{"compound": "Mo-on-Mo(111) thermal ALD (precursor: Mo(N(CH3)2)4, reactant: H2O)", "system": "doses: 10 Pa for 2 s then 100 Pa for 10 s, with 5 s purges", "method": "a mean-field microkinetic model on optB88-vdW//rev-vdW-DF2 (worse than guessing on published processes)", "remark": "this model missed its lab check; the model has no sink for the precursor's carbon, so any that stays limits growth; saturation is unsure, as dense layers rebuild the surface", "low-temperature edge of the ALD window for temperatures scanned from 50 to 400 °C [°C]": 300}